Simulation summary

- amorphous InGaZnO4 with a low mass density of 5.24 g cm⁻³, O atom (bonded to 3 In; 3.42 Å from the defect) at an O vacancy (charge +2; the missing O was bonded to 1 In, 1 Ga and 1 Zn; nearest metals In at 2.5 Å, Zn at 2.7 Å, Ga at 2.8 Å, Zn at 3.0 Å and In at 3.1 Å): HSE06 on r2SCAN geometries (remark: such values missed their lab check; a learned potential made the glass) oxygen-17 quadrupolar coupling C_Q -4.84 MHz